Relaxed structures from a DFT study of S on C's site at the C core of the 90° Shockley partial in SiC (F-43m)

They can include metastable forms and reference structures, such as a clean host or a free molecule. Learned potentials proposed many of the starting structures, and made any amorphous part.

The defect in the dipole's cell (C287SSi288, charge -2), relaxed in r2SCAN:
576
Lattice="15.0888 -15.1411 0.0158 16.9147 15.1411 -0.0209 0 0 12.3218" pbc="T T T"
C 8.44 -7.889 0.011
C 13.821 -7.886 0.006
C 19.136 -7.868 0.007
Si 15.604 -7.254 0.008
Si 20.905 -7.253 0.007
C 15.638 -5.368 0.011
C 20.926 -5.381 0.017
Si 22.706 -4.807 0.039
Si 6.606 -4.696 0.007
Si 12.089 -4.72 0.003
Si 17.42 -4.733 0.014
C 27.866 -2.924 0
C 6.53 -2.803 0.004
C 12.191 -2.83 0.004
C 17.518 -2.847 0.016
Si 2.882 -2.194 0.006
Si 14.027 -2.204 0.009
Si 19.298 -2.216 0.025
C 2.626 -0.306 0.028
C 14.283 -0.32 0.01
C 19.473 -0.325 0.032
Si 16.075 0.322 0.004
Si 6.056 0.362 0.015
C 16.273 2.21 0.008
C 21.622 2.2 0.026
C 27.273 2.159 -0.002
C 11.072 2.341 -0.003
Si 23.526 2.729 0.049
Si 18.068 2.848 0.011
Si 12.827 2.892 0.004
C 18.154 4.74 0.005
C 23.541 4.667 0.017
C 12.871 4.76 0.007
Si 25.345 5.321 -0.005
Si 14.634 5.374 0.004
Si 19.947 5.365 0.007
C 9.344 7.242 -0.001
C 14.642 7.253 0.002
C 19.969 7.262 -0.001
Si 11.111 7.85 0.016
Si 16.405 7.888 -0.004
Si 21.76 7.888 0.001
C 11.091 9.71 0.039
C 16.37 9.775 -0.011
C 21.736 9.791 -0.01
Si 12.838 10.352 -0.002
Si 18.134 10.411 -0.013
C 22.761 -2.923 0.058
Si 24.539 -2.331 0.144
Si 10.914 0.492 0.142
Si 21.198 0.367 0.17
C 25.039 -0.508 0.546
Si 8.817 0.502 1.167
C 26.592 -0.498 1.297
C 9.409 -2.737 1.45
C 13.061 -12.935 1.538
Si 14.819 -12.293 1.545
C 14.74 -10.406 1.546
C 20.032 -10.365 1.532
Si 11.128 -9.807 1.545
Si 16.506 -9.769 1.547
C 11.127 -7.891 1.544
C 16.49 -7.885 1.548
C 21.777 -7.881 1.543
Si 12.926 -7.256 1.548
Si 18.258 -7.247 1.548
C 12.962 -5.358 1.55
C 7.551 -5.3 1.544
Si 9.369 -4.665 1.508
Si 26.973 -2.33 1.536
Si 11.337 -2.156 1.529
C 22.115 -0.379 1.546
Si 30.203 0.312 1.508
C 3.264 2.23 1.531
C 13.647 2.215 1.547
C 8.45 2.318 1.468
Si 26.266 2.724 1.535
Si 4.985 2.906 1.516
Si 10.204 2.943 1.528
C 15.498 4.736 1.545
C 26.24 4.663 1.53
C 10.223 4.793 1.541
Si 6.699 5.404 1.511
Si 11.995 5.375 1.545
Si 17.276 5.37 1.545
C 17.295 7.263 1.539
C 22.668 7.253 1.542
Si 13.755 7.868 1.543
Si 19.074 7.897 1.538
C 13.725 9.743 1.54
C 19.047 9.792 1.53
Si 15.472 10.393 1.529
Si 20.827 10.432 1.529
C 15.387 12.277 1.516
Si 17.122 12.931 1.518
C 16.912 14.822 1.517
Si 23.551 -7.299 1.556
Si 7.545 -7.234 1.553
C 23.549 -5.454 1.569
C 18.286 -5.368 1.551
Si 20.058 -4.751 1.556
Si 25.301 -4.842 1.616
Si 14.765 -4.732 1.551
C 20.134 -2.867 1.555
C 3.832 -2.811 1.55
C 14.866 -2.843 1.558
Si 21.903 -2.272 1.572
Si 16.672 -2.205 1.559
Si 5.617 -2.144 1.565
C 5.344 -0.255 1.612
C 11.753 -0.303 1.595
C 16.874 -0.318 1.564
Si 3.489 0.345 1.56
Si 13.497 0.322 1.569
Si 18.658 0.326 1.571
C 24.37 2.101 1.637
C 18.932 2.215 1.557
Si 15.424 2.847 1.55
Si 20.757 2.85 1.575
C 20.835 4.739 1.556
Si 22.652 5.329 1.561
C 11.995 7.238 1.553
C 25.271 -3.001 1.694
Si 23.901 0.229 1.82
C 9.093 -0.279 2.895
Si 27.418 0.262 2.925
Si 8.604 -2.108 3.022
C 29.301 -0.338 2.994
C 27.247 2.162 3.044
Si 29.035 2.818 3.049
Si 7.581 2.948 3.017
C 7.582 4.802 3.045
Si 14.477 12.915 3.042
C 15.722 -12.925 3.084
Si 17.469 -12.283 3.09
C 12.051 -10.424 3.082
C 17.398 -10.4 3.087
Si 13.834 -9.782 3.084
Si 19.151 -9.756 3.083
C 8.442 -7.885 3.091
C 13.822 -7.89 3.086
C 19.131 -7.885 3.086
Si 15.605 -7.255 3.088
Si 20.895 -7.269 3.085
Si 10.236 -7.233 3.081
C 15.641 -5.368 3.09
C 20.902 -5.413 3.092
C 10.256 -5.307 3.07
Si 22.669 -4.844 3.098
Si 12.079 -4.708 3.089
Si 17.425 -4.731 3.091
Si 6.657 -4.638 3.09
C 22.674 -3.018 3.093
C 27.862 -2.909 3.081
C 12.159 -2.811 3.102
C 17.525 -2.847 3.093
C 6.65 -2.67 3.09
Si 2.877 -2.196 3.084
Si 14.016 -2.195 3.102
Si 19.309 -2.217 3.098
C 2.637 -0.305 3.085
C 14.275 -0.314 3.13
C 19.519 -0.327 3.089
Si 0.839 0.325 3.066
Si 10.867 0.344 3.096
Si 16.068 0.323 3.117
Si 21.316 0.279 3.074
C 11.016 2.235 3.064
C 16.273 2.214 3.094
C 21.644 2.17 3.11
C 5.824 2.353 3.068
Si 12.793 2.848 3.082
Si 18.068 2.854 3.095
C 12.851 4.73 3.084
C 18.156 4.747 3.088
C 23.544 4.683 3.118
Si 25.35 5.327 3.077
Si 9.347 5.396 3.077
Si 14.624 5.359 3.084
Si 19.95 5.377 3.093
C 9.343 7.248 3.086
C 14.636 7.241 3.082
C 19.976 7.278 3.081
Si 11.115 7.841 3.098
Si 16.402 7.882 3.079
Si 21.773 7.907 3.079
C 11.101 9.691 3.117
C 16.369 9.77 3.07
C 21.767 9.832 3.07
Si 12.837 10.353 3.082
Si 18.132 10.409 3.068
C 18.038 12.297 3.058
Si 24.361 -2.35 3.242
Si 6.02 0.503 3.215
Si 23.526 2.757 3.173
C 23.854 -0.517 3.686
Si 8.111 0.51 4.252
C 22.318 -0.497 4.423
C 26.765 -0.384 4.494
C 13.044 -12.94 4.61
Si 14.812 -12.3 4.621
C 14.736 -10.41 4.625
C 20.031 -10.36 4.632
Si 11.149 -9.782 4.623
Si 16.504 -9.771 4.627
C 11.14 -7.876 4.62
C 16.488 -7.887 4.628
C 21.779 -7.877 4.625
Si 23.55 -7.282 4.64
Si 7.546 -7.232 4.632
Si 12.934 -7.249 4.624
Si 18.257 -7.249 4.627
C 12.97 -5.356 4.624
C 18.286 -5.372 4.631
C 23.548 -5.428 4.646
C 7.552 -5.301 4.63
Si 20.059 -4.758 4.631
Si 9.367 -4.667 4.622
Si 14.772 -4.73 4.631
C 20.137 -2.885 4.633
C 3.815 -2.829 4.619
C 14.881 -2.845 4.634
C 9.402 -2.738 4.621
Si 21.91 -2.323 4.621
Si 26.972 -2.276 4.604
Si 16.691 -2.202 4.635
Si 5.583 -2.145 4.626
C 16.926 -0.317 4.64
Si 3.428 0.337 4.644
Si 18.722 0.323 4.632
Si 30.166 0.308 4.556
C 3.258 2.231 4.62
C 13.633 2.219 4.63
C 18.941 2.215 4.632
C 8.439 2.321 4.552
Si 15.418 2.847 4.63
Si 20.765 2.834 4.632
Si 26.34 2.805 4.618
Si 4.981 2.913 4.62
Si 10.198 2.898 4.603
C 15.494 4.737 4.627
C 20.838 4.734 4.63
C 26.28 4.711 4.611
C 10.218 4.764 4.613
Si 22.646 5.345 4.64
Si 6.701 5.404 4.597
Si 11.99 5.362 4.626
Si 17.274 5.371 4.626
C 11.995 7.225 4.631
C 17.292 7.262 4.62
C 22.666 7.264 4.623
Si 13.755 7.862 4.622
Si 19.071 7.894 4.619
C 13.728 9.735 4.614
C 19.042 9.787 4.61
Si 15.471 10.395 4.606
Si 20.821 10.424 4.609
C 15.383 12.284 4.588
Si 17.121 12.933 4.593
C 16.904 14.825 4.576
Si 25.31 -4.833 4.668
C 25.289 -2.985 4.703
Si 11.294 -2.158 4.658
C 5.17 -0.281 4.681
C 11.567 -0.272 4.703
Si 13.427 0.336 4.661
C 24.558 2.14 4.711
Si 25.014 0.251 4.886
C 7.829 -0.283 5.962
Si 27.584 0.257 6.039
C 27.864 -2.926 6.139
Si 8.326 -2.139 6.095
C 19.635 -0.329 6.122
C 29.38 -0.342 6.107
Si 21.521 0.272 6.061
C 21.687 2.173 6.14
C 27.273 2.155 6.142
C 5.876 2.259 6.145
Si 29.045 2.827 6.142
Si 7.591 2.935 6.105
C 7.58 4.792 6.131
Si 12.837 10.348 6.15
Si 18.133 10.412 6.149
C 18.039 12.301 6.139
Si 14.482 12.905 6.126
C 15.713 -12.926 6.165
Si 17.46 -12.282 6.17
C 12.056 -10.417 6.164
C 17.397 -10.395 6.168
Si 13.836 -9.778 6.167
Si 19.149 -9.737 6.164
C 8.444 -7.881 6.172
C 13.824 -7.885 6.167
C 19.138 -7.865 6.167
Si 15.607 -7.251 6.169
Si 10.242 -7.242 6.161
Si 20.906 -7.247 6.166
C 15.645 -5.365 6.171
C 20.93 -5.374 6.173
C 10.272 -5.331 6.15
Si 22.703 -4.778 6.185
Si 6.606 -4.695 6.169
Si 12.092 -4.717 6.165
Si 17.431 -4.728 6.172
C 22.763 -2.895 6.187
C 6.53 -2.802 6.166
C 12.194 -2.828 6.166
C 17.54 -2.842 6.174
Si 2.882 -2.194 6.167
Si 14.032 -2.201 6.172
Si 19.337 -2.211 6.166
C 2.624 -0.306 6.189
C 14.289 -0.317 6.176
Si 0.819 0.323 6.159
Si 16.086 0.325 6.167
Si 6.056 0.363 6.177
C 16.275 2.214 6.17
C 11.071 2.342 6.159
Si 18.073 2.85 6.167
Si 23.547 2.764 6.201
Si 12.825 2.894 6.168
C 18.155 4.742 6.167
C 23.551 4.69 6.175
C 12.869 4.761 6.17
Si 25.353 5.332 6.156
Si 9.347 5.386 6.151
Si 14.632 5.376 6.167
Si 19.948 5.367 6.164
C 9.343 7.241 6.16
C 14.64 7.254 6.165
C 19.969 7.264 6.161
Si 11.113 7.839 6.17
Si 16.404 7.89 6.159
Si 21.76 7.891 6.163
C 11.097 9.692 6.183
C 16.37 9.776 6.151
C 21.736 9.794 6.152
Si 24.544 -2.331 6.29
Si 10.912 0.494 6.306
C 25.089 -0.512 6.635
Si 8.816 0.503 7.33
C 26.623 -0.509 7.411
C 9.411 -2.736 7.611
C 8.449 2.319 7.63
C 13.055 -12.938 7.696
Si 14.814 -12.295 7.705
C 14.739 -10.407 7.707
C 20.033 -10.363 7.693
Si 11.131 -9.806 7.706
Si 16.506 -9.768 7.708
C 11.131 -7.889 7.704
C 16.493 -7.883 7.709
C 21.777 -7.876 7.703
Si 12.929 -7.254 7.709
Si 23.548 -7.29 7.714
Si 7.548 -7.232 7.714
Si 18.262 -7.242 7.709
C 12.966 -5.356 7.711
C 18.296 -5.362 7.712
C 23.547 -5.441 7.72
C 7.553 -5.298 7.705
Si 9.37 -4.664 7.67
Si 14.772 -4.729 7.711
Si 20.071 -4.739 7.713
C 20.165 -2.855 7.713
C 3.831 -2.811 7.712
C 14.88 -2.84 7.717
Si 26.977 -2.338 7.679
Si 11.339 -2.155 7.691
Si 16.694 -2.203 7.712
Si 21.945 -2.246 7.721
Si 5.616 -2.144 7.727
C 22.214 -0.36 7.655
C 16.934 -0.317 7.702
Si 3.487 0.346 7.722
Si 13.499 0.325 7.729
Si 18.751 0.32 7.67
Si 30.181 0.309 7.66
C 3.264 2.231 7.692
C 13.648 2.218 7.709
C 18.959 2.21 7.7
Si 26.27 2.726 7.691
Si 20.784 2.834 7.685
Si 4.985 2.908 7.678
Si 10.202 2.944 7.69
Si 15.426 2.85 7.71
C 15.498 4.739 7.707
C 20.847 4.729 7.701
C 26.249 4.667 7.688
C 10.222 4.794 7.703
Si 22.659 5.333 7.718
Si 6.698 5.407 7.672
Si 11.994 5.377 7.708
Si 17.276 5.371 7.705
C 11.994 7.239 7.715
C 17.294 7.264 7.701
C 22.67 7.256 7.704
Si 13.753 7.871 7.705
Si 19.074 7.896 7.699
C 13.721 9.747 7.699
C 19.046 9.792 7.692
Si 15.468 10.396 7.689
Si 20.826 10.432 7.692
C 15.38 12.28 7.672
Si 17.116 12.932 7.676
C 16.899 14.822 7.67
Si 25.31 -4.861 7.754
C 25.298 -3.047 7.8
C 5.342 -0.255 7.773
C 11.755 -0.301 7.757
C 24.395 2.122 7.769
Si 24.046 0.23 7.939
C 9.093 -0.279 9.057
Si 27.388 0.239 9.101
Si 21.302 0.365 9.073
C 15.718 -12.926 9.245
C 12.048 -10.43 9.244
C 17.398 -10.399 9.248
Si 13.831 -9.785 9.246
Si 19.152 -9.752 9.244
C 13.822 -7.891 9.247
C 19.136 -7.879 9.248
Si 15.606 -7.255 9.248
Si 20.9 -7.259 9.246
Si 10.237 -7.234 9.242
C 10.258 -5.307 9.231
Si 12.081 -4.708 9.249
Si 17.43 -4.729 9.25
C 27.857 -2.904 9.243
Si 2.873 -2.196 9.245
Si 19.329 -2.215 9.247
Si 8.604 -2.108 9.183
C 2.631 -0.305 9.244
C 19.557 -0.322 9.242
C 29.298 -0.338 9.156
Si 0.828 0.324 9.225
C 27.236 2.149 9.207
C 11.016 2.237 9.225
C 16.283 2.212 9.246
C 5.824 2.354 9.229
Si 18.08 2.846 9.241
Si 29.026 2.807 9.211
Si 7.581 2.949 9.178
Si 12.793 2.851 9.243
C 12.851 4.733 9.247
C 18.161 4.74 9.243
C 7.582 4.804 9.206
Si 25.353 5.323 9.237
Si 9.346 5.4 9.237
Si 14.623 5.362 9.246
Si 19.956 5.366 9.244
C 14.634 7.244 9.244
C 9.342 7.253 9.245
C 19.979 7.271 9.238
Si 16.4 7.884 9.24
Si 21.775 7.905 9.24
C 16.366 9.772 9.231
C 21.767 9.83 9.232
Si 12.832 10.36 9.243
Si 18.129 10.409 9.229
C 18.033 12.298 9.218
Si 14.472 12.919 9.203
Si 17.466 -12.283 9.251
C 8.444 -7.887 9.251
C 15.645 -5.367 9.25
C 20.915 -5.394 9.256
Si 22.689 -4.817 9.255
Si 6.657 -4.639 9.251
C 22.73 -2.965 9.259
C 12.163 -2.81 9.261
C 17.54 -2.843 9.253
C 6.649 -2.67 9.251
Si 24.483 -2.319 9.337
Si 14.023 -2.195 9.257
C 14.293 -0.314 9.279
Si 10.868 0.345 9.256
Si 16.093 0.321 9.256
C 21.649 2.198 9.256
Si 23.547 2.749 9.316
C 23.549 4.678 9.276
Si 11.113 7.846 9.26
C 11.097 9.695 9.278
Si 6.02 0.503 9.375
C 24.494 -0.545 9.467
Si 8.111 0.51 10.412
C 26.863 -0.382 10.743
Si 30.158 0.304 10.722
C 8.44 2.322 10.712
C 16.901 14.825 10.739
C 13.039 -12.942 10.775
Si 14.807 -12.302 10.783
C 14.735 -10.412 10.787
C 20.032 -10.359 10.793
Si 11.145 -9.789 10.785
Si 16.503 -9.772 10.788
C 11.137 -7.881 10.781
C 16.487 -7.888 10.789
C 21.78 -7.874 10.786
Si 12.932 -7.252 10.785
Si 18.255 -7.251 10.789
Si 23.551 -7.278 10.799
Si 7.545 -7.236 10.792
C 12.968 -5.358 10.784
C 18.282 -5.373 10.794
C 23.551 -5.421 10.809
C 7.552 -5.304 10.79
Si 20.052 -4.768 10.796
Si 25.313 -4.819 10.835
Si 9.367 -4.668 10.782
Si 14.771 -4.732 10.79
C 20.126 -2.883 10.807
C 3.814 -2.83 10.779
C 14.881 -2.847 10.791
C 9.403 -2.739 10.781
Si 21.911 -2.461 10.815
Si 26.989 -2.266 10.786
Si 11.296 -2.158 10.816
Si 16.689 -2.203 10.79
Si 5.582 -2.145 10.786
C 5.169 -0.281 10.84
C 16.921 -0.319 10.79
Si 3.425 0.337 10.803
Si 13.434 0.335 10.813
Si 18.705 0.326 10.786
C 3.257 2.231 10.78
C 13.637 2.218 10.787
C 18.937 2.212 10.79
Si 15.423 2.844 10.785
Si 20.751 2.837 10.795
Si 26.33 2.788 10.782
Si 4.981 2.913 10.781
Si 10.198 2.899 10.763
C 15.497 4.734 10.785
C 20.837 4.73 10.789
C 26.274 4.699 10.774
C 10.218 4.766 10.773
Si 22.648 5.334 10.8
Si 6.701 5.406 10.757
Si 11.989 5.367 10.789
Si 17.278 5.367 10.783
C 11.992 7.232 10.797
C 17.293 7.259 10.779
C 22.666 7.256 10.785
Si 13.753 7.866 10.784
Si 19.073 7.89 10.778
C 13.723 9.74 10.779
C 19.042 9.784 10.769
Si 15.468 10.397 10.769
Si 20.821 10.422 10.769
C 15.378 12.286 10.753
Si 17.117 12.934 10.755
C 25.3 -2.974 10.88
C 11.572 -0.273 10.859
S 22.314 -0.336 10.853
C 24.542 2.108 10.87
Si 25.072 0.215 10.979
C 7.828 -0.283 12.121
C 15.713 -12.927 12.326
Si 17.46 -12.283 12.331
C 12.055 -10.416 12.327
C 17.396 -10.397 12.329
Si 13.835 -9.778 12.328
Si 19.148 -9.74 12.325
Si 10.238 -7.247 12.321
C 10.27 -5.334 12.311
Si 8.326 -2.139 12.254
C 29.402 -0.341 12.298
Si 0.821 0.322 12.32
Si 27.611 0.268 12.257
C 5.876 2.259 12.305
Si 29.045 2.83 12.308
Si 7.591 2.935 12.265
C 7.581 4.792 12.291
Si 9.348 5.387 12.311
C 18.039 12.3 12.3
Si 14.486 12.907 12.3
